Calculated properties

ZrSeHI (R3m, no. 160) was studied in LDA (VWN), where its hole mass (harmonic mean over directions) equals 0.940 m_e. ordered MgSe0.8Te0.2 (I-4m2, no. 119) was studied in r²SCAN, where its hole mass (harmonic mean over directions) equals 0.733 m_e.